LAK run on tetragonal BiOBr [P4/nmm] finished: electron effective mass = 0.37 m_e
HSE06+D3(BJ) run on CF3I [Cmce], at 0.5 GPa finished: electron effective mass = 7.25 m_e
BLYP run on Mg₄Zn₃O₇ [R3m] finished: electron effective mass = 0.30 m_e
DFT (PBEsol) run on ScInO₃ [P6₃/mmc] finished: electron effective mass = 0.29 m_e
DFT-LDA run on SiH₃F [P2₁/c], applied [001]–[010] shear of +2.25% finished: electron effective mass = 1.10 m_e
HSE06 hybrid DFT run on InAl₃P₂SbAs [Cm], +2% (100) biaxial strain finished: electron effective mass = 0.16 m_e
SCAN run on Cs₂AlInC₄O₁₂ [P1̄] (remark: doubtful) finished: electron effective mass = 1.04 m_e
r2SCAN meta-GGA run on CsRbK₂Sr₄Bi₄ [I4mm], -1.6% (001) biaxial strain finished: electron effective mass = 0.19 m_e
HSE06+D3 run on Bi₂Te₃ [P3̄m1], +2% biaxial strain in (0001), no Poisson relaxation finished: electron effective mass = 0.13 m_e [expt.: unstrained Bi2Te3 (tetradymite, R-3m): electron mass 0.58 m_e (density-of-states)]
HSE06 hybrid DFT run on CsBrF₆ [R3̄m], +3% [0001] uniaxial strain, lateral dimensions fixed (remark: doubtful) finished: electron effective mass = 2.51 m_e
rVV10 run on CB₄Cl₆O [R3m], applied [0001]–[112̄0] shear of +4.5% (remark: doubtful: the result may have an error that comes from the set-up or the analysis) finished: electron effective mass = 2.63 m_e
r2SCAN meta-GGA run on AgGaSeSO₈ [C2/m], C2/m ordering, 100% unlike pairs finished: electron effective mass = 0.51 m_e
HSE06 hybrid DFT run on LiAg₂TaSe₄ [I4̄], ε_[100] = -3%, uniaxial (remark: doubtful) finished: electron effective mass = 0.72 m_e
DFT-LDA run on C₂H₆N₄Se₂ [P2₁/c] finished: electron effective mass = 3.44 m_e
HISS+SOC run on AtBr₂F [Cmc2₁] finished: electron effective mass = 1.17 m_e
mBJ run on BaAg₂SiTe₃Se [Cmm2] finished: electron effective mass = 0.38 m_e
r2SCAN meta-GGA run on Mg₆SeS₂Te₃ [P31m], -0.5% (0001) biaxial strain finished: electron effective mass = 0.25 m_e
rVV10 run on CH₃GeNO [Pnma] finished: electron effective mass = 1.12 m_e
DFT (PBEsol) run on RbHg₂AlTe₄ [I222] finished: electron effective mass = 0.21 m_e
r2SCAN meta-GGA run on CaTlInPbCl6 [R3] finished: electron effective mass = 1.21 m_e
r2SCAN+D3(BJ) run on SrIn₂O₄ [C2/m] finished: electron effective mass = 0.26 m_e
DFT (PBEsol) run on Cd₂SeTe [P4̄m2], ε_[100] = +1%, uniaxial finished: electron effective mass = 0.04 m_e
DFT (PBEsol) run on La₂Ti₂SiO₉ [C2/m] (remark: doubtful) finished: electron effective mass = 2.18 m_e
r2SCAN meta-GGA run on Zn2SSe [Cm], -0.5% uniaxial strain along [100] finished: electron effective mass = 0.16 m_e